crystal	system	functional	remark	result
Ge(110):F (1 F per top Ge)	etch step (*Ge)(*GeF)2GeF + H2O(g) → (*Ge)(*GeF)GeF(OH) + *GeHF (H2O breaking the Ge-Ge chain bond), 1.36 nm² slab model	rev-vdW-DF2//r²SCAN+rVV10	not checked against measurements	E_ads of the reactant (negative if bound) -0.55 eV; energy of the product state with respect to the non-interacting reactants 0.44 eV
amorphous-phase SiO2, θ(F) = 4.1 nm⁻²	ligand transfer F* + SiCl3(CH3) → Cl* + SiFCl2(CH3), which hands Cl to a top Si atom (originally bonded to 3 O and 1 F), A = 1.45 nm² per surface cell	ωB97M-V//r²SCAN+rVV10 with a CCSD(T) cluster correction	not checked against measurements; one patch of a glass that a learned potential made; the surface is metastable, as it has a lower form	reactant adsorption energy before reaction (negative means binding) -0.53 eV; energy change of reaction, separated reactants to products after desorption 0.07 eV; reaction energy to the adsorbed products, referenced to the separated reactants, excluding desorption -0.23 eV; energy to desorb the gaseous product 0.30 eV
β-Si3N4(10-10) surface with 4.5 NH2 groups and 4.5 NH groups per nm²	etch step (*N)2SiF2 + H2O(g) → (*N)SiF2(OH) + *NH (H2O breaking the Si-N back bond; once the site has reacted with 1 HF), 1.32 nm² slab model	rev-vdW-DF2//r²SCAN+rVV10	not checked against measurements	E_ads of the reactant (negative if bound) -0.67 eV; energy of the product state with respect to the non-interacting reactants -0.29 eV
fluorinated α-Al2O3(0001), with 15.3 F per nm²	ligand transfer F* + SiFCl3 → Cl* + SiF2Cl2, which hands Cl to a top Al atom (originally bonded to 3 O and 3 F), 1.37 nm² cell	ωB97M-V//r²SCAN+rVV10	not checked against measurements	reactant adsorption energy before reaction (negative means binding) -0.32 eV; net reaction energy including product desorption, relative to the separated reactants, for the lowest-energy surface form found 0.53 eV
GaN(0001) with 75 % Cl coverage relative to top-layer Ga	etch step *GaCl + HCl(g) → *GaCl-Cl + H (on 1 N), where Cl is shared with Ga and Ga (HCl splitting its H-Cl bond), site with one Ga atom initially bonded to three N (1.94, 1.95, 1.97 Å) and one Cl (2.17 Å), 1.05 nm² surface cell	rev-vdW-DF2//r²SCAN+rVV10	not checked against measurements; the polar slab has an unscreened field	reactant adsorption energy before reaction (negative means binding) -0.18 eV; reaction energy ΔEr from the isolated reactants to the product 0.97 eV
Si(111), with one F on each top Si atom	etch step (*Si)3Si• + PF5(g) → (*Si)3SiF + PF4(g) (the dangling bond taking F from PF5), 1.15 nm² cell	rev-vdW-DF2//r²SCAN+rVV10	not checked against measurements; a structure isn't fully relaxed	reactant adsorption energy before reaction (negative means binding) -0.19 eV; energy change of reaction, separated reactants to products after desorption -0.29 eV; reaction energy to the adsorbed products, referenced to the separated reactants, excluding desorption -0.44 eV
clean (111) surface of Au	reaction H2 → H* + H* (dissociative adsorption), lateral cell area of 1.16 nm²	rev-vdW-DF2//r²SCAN+rVV10	not checked against measurements	reactant adsorption energy (negative if bound) -0.04 eV; overall reaction energy, from the separated reactants to the product 0.34 eV
H-covered 3C-SiC(001)-2×1	reaction SiCl2(g) + H* → SiHCl2* (insertion in a surface bond) at a surface Si atom, 1.52 nm² cell	HSE06-D3(BJ)//r²SCAN+rVV10	not checked against measurements	reactant adsorption energy (negative if bound) -0.67 eV; overall reaction energy, from the separated reactants to the product -1.91 eV
clean Si0.5Ge0.5(001)-2×1, strained to the lattice of Si (−2.0%)	reaction AsH3(g) → AsH2* + H* (dissociative adsorption; AsH2 goes to the Si atom and H to the Ge atom) at the two atoms of one dimer (bare Si and bare Ge), 2.36 nm² cell	RPBE//r²SCAN+rVV10	not checked against measurements; one random arrangement of the alloy	reactant adsorption energy (negative if bound) -0.36 eV; overall reaction energy, from the separated reactants to the product -1.24 eV
bare (001) surface of monoclinic WO3	etch step CCl4(g) → CCl3 (near the surface, with no covalent bond to it) + Cl (on 1 W), where the CCl3 is held as a cation (CCl4 breaking its C-Cl bond), A = 1.08 nm² per surface cell	RPBE//r²SCAN+rVV10	not checked against measurements	reactant adsorption energy before reaction (negative means binding) 0.54 eV; reaction energy ΔEr from the isolated reactants to the product 1.63 eV
(100) LiF	ligand transfer F* + Hacac → acac* + HF, which hands acac to a top Li atom (originally bonded to 5 F), A = 1.18 nm² per surface cell	ωB97M-V//r²SCAN+rVV10	not checked against measurements	reactant adsorption energy before reaction (negative means binding) -0.65 eV
fluorinated monoclinic ZrO2(-111), with 18.0 F per nm²	ligand transfer F* + HCOOH → HCOO* + HF, which hands HCOO to a top Zr atom (originally bonded to 5 F and 3 O), 1.33 nm² cell	RPBE//r²SCAN+rVV10	not checked against measurements; the starting site has a lower form; the surface is metastable, as it has a lower form	reactant adsorption energy before reaction (negative means binding) -0.21 eV; reaction energy to the adsorbed products, referenced to the separated reactants, excluding desorption 0.87 eV; net reaction energy including product desorption, relative to the separated reactants, for the lowest-energy surface form found -0.08 eV
fluorinated β-Ga2O3(010), with 11.6 F per nm²	ligand transfer F* + AlCl(CH3)2 → CH3* + AlFCl(CH3), which hands CH3 to a top Ga atom (originally bonded to 3 F and 2 O; already with 2 CH3 in place of as many F; already 2.8 Å from its original site), 1.37 nm² cell	HSE06-D3(BJ)//r²SCAN+rVV10	not checked against measurements; the surface is metastable, as it has a lower form	reactant adsorption energy before reaction (negative means binding) -1.89 eV
NH2/H-terminated AlN(10-10), with one NH2 per surface Al and one H per surface N	reaction N-AlMe2* + NH2 → N-AlMe(NH2)* + Me (ligand's substitution by a radical; following N-H* + AlMe3 → N-AlMe2* + CH4; the grafted Al is bonded to one N and one NH2 of the surface), lateral cell area of 0.93 nm²	rev-vdW-DF2//r²SCAN+rVV10	not checked against measurements	reactant adsorption energy (negative if bound) -0.37 eV; energy change on going from the separated reactants to the separated products -1.25 eV; reaction energy to the adsorbed product state, referenced to the separated reactants, before desorption -1.44 eV; desorption energy of the volatile product 0.19 eV
(110) CuCl	ligand transfer Cl* + Hdmae → dmae* + HCl (dmae = 2-dimethylaminoethoxide), which hands dmae to a top Cu atom (originally bonded to 3 Cl), A = 1.60 nm² per surface cell	rev-vdW-DF2//r²SCAN+rVV10	not checked against measurements; other bonds change too; the whole slab distorted, so it may not be the real surface	reactant adsorption energy before reaction (negative means binding) -0.97 eV
hydroxylated monoclinic HfO2(-111) with 2.3 terminal and 2.3 bridging OH/nm²	reaction Fe(CO)5 → Fe(CO)4* + CO (neutral ligand's displacement), lateral cell area of 1.31 nm²	ωB97M-V//r²SCAN+rVV10	not checked against measurements	reactant adsorption energy (negative if bound) -0.95 eV; energy change on going from the separated reactants to the separated products 0.25 eV; E_rxn at the most stable site found (separated products vs. separated reactants) -0.04 eV; reaction energy to the adsorbed product state, referenced to the separated reactants, before desorption -0.27 eV; desorption energy of the volatile product 0.52 eV